When gallium(III) nitride (+2% uniaxial strain along [1-100], other dimensions held) is calculated with TPSS, the theoretical band gap E_g is 1.73 eV. Experiment gives unstrained GaN (P63mc) a band gap of 3.39 eV (300 K).

When a sheet of TiS2 is calculated with DFT-r2SCAN, the theoretical band gap E_g is 0.33 eV.